Calculated properties

| Formula | Symmetry | Method | Result |
|---|---|---|---|
| monoclinic Tl₄Ba | C2/m | DFT-r2SCAN | elastic stiffness C46 0.1 GPa |
| triclinic NiTa₂Ge | P-1 | DFT-r2SCAN | elastic stiffness C11 337 GPa; elastic stiffness C12 120 GPa; elastic stiffness C13 143 GPa; elastic stiffness C22 389 GPa; elastic stiffness C23 152 GPa; elastic stiffness C33 394 GPa |
| monoclinic Mo₅W₇ | C2/m | DFT-r2SCAN | elastic stiffness C46 0.2 GPa |
| orthorhombic Cd₃Ho | Cmcm | DFT-r2SCAN | elastic stiffness C11 74.7 GPa; elastic stiffness C12 57.0 GPa; elastic stiffness C13 52.8 GPa; elastic stiffness C22 102 GPa; elastic stiffness C23 32.9 GPa; elastic stiffness C33 127 GPa |
| CoWTeO6 | P21212 | r2SCAN+U+rVV10 | elastic stiffness C44 17.1 GPa; elastic stiffness C55 22.7 GPa; elastic stiffness C66 52.1 GPa |
| orthorhombic Al₄PdBa | Pmma | DFT-r2SCAN | elastic stiffness C11 117 GPa; elastic stiffness C12 43.1 GPa; elastic stiffness C13 23.6 GPa; elastic stiffness C22 125 GPa; elastic stiffness C23 37.1 GPa; elastic stiffness C33 73.5 GPa |
| triclinic C₁₁H₁₁NOS₂ | P-1 | r2SCAN+rVV10 | elastic stiffness C11 29.7 GPa; elastic stiffness C12 9.1 GPa; elastic stiffness C13 10.8 GPa; elastic stiffness C22 17.0 GPa; elastic stiffness C23 9.0 GPa; elastic stiffness C33 18.9 GPa |
| monoclinic Fe₂Ba₂LiN₃ | C2/c | DFT-r2SCAN | elastic stiffness C44 30.9 GPa; elastic stiffness C55 40.1 GPa; elastic stiffness C66 39.6 GPa; elastic stiffness C15 -8.0 GPa; elastic stiffness C25 7.2 GPa; elastic stiffness C35 3.1 GPa |
| rhombohedral InBi₂Se₄ | R-3m | r2SCAN+rVV10 | elastic stiffness C11 57.0 GPa; elastic stiffness C12 29.9 GPa; elastic stiffness C13 28.6 GPa; elastic stiffness C33 42.2 GPa; elastic stiffness C44 19.5 GPa; elastic stiffness C14 10.9 GPa |
| cubic IrBaP | P2₁3 | DFT-r2SCAN | elastic stiffness C11 138 GPa; elastic stiffness C12 82.9 GPa; elastic stiffness C44 43.4 GPa |
| triclinic Al₅Ga₄Zn₂ | P-1 | DFT-r2SCAN | elastic stiffness C24 9.4 GPa; elastic stiffness C25 -1.4 GPa; elastic stiffness C26 -1.0 GPa; elastic stiffness C34 -5.6 GPa; elastic stiffness C35 0.6 GPa; elastic stiffness C36 0.7 GPa |
| MgRu2O6 | P42/mnm | DFT-r2SCAN | elastic stiffness C11 243 GPa; elastic stiffness C12 195 GPa; elastic stiffness C13 138 GPa; elastic stiffness C33 423 GPa; elastic stiffness C44 95.6 GPa; elastic stiffness C66 195 GPa |
| rhombohedral In₄MnMgS₈ | R3m | DFT-r2SCAN | elastic stiffness C11 123 GPa; elastic stiffness C12 56.8 GPa; elastic stiffness C13 45.5 GPa; elastic stiffness C33 118 GPa; elastic stiffness C44 22.6 GPa; elastic stiffness C14 12.3 GPa |
| tetragonal MgSc₂GeC | P4/mmm | DFT-r2SCAN | elastic stiffness C11 248 GPa; elastic stiffness C12 34.8 GPa; elastic stiffness C13 37.9 GPa; elastic stiffness C33 215 GPa; elastic stiffness C44 82.4 GPa; elastic stiffness C66 89.2 GPa |
| orthorhombic FeMoAs | Pnma | DFT-r2SCAN | elastic stiffness C44 90.6 GPa; elastic stiffness C55 97.9 GPa; elastic stiffness C66 97.4 GPa |
| tetragonal Pd₂ZrSc₃ | P4/mmm | DFT-r2SCAN | elastic stiffness C11 153 GPa; elastic stiffness C12 72.7 GPa; elastic stiffness C13 75.4 GPa; elastic stiffness C33 113 GPa; elastic stiffness C44 45.9 GPa; elastic stiffness C66 35.6 GPa |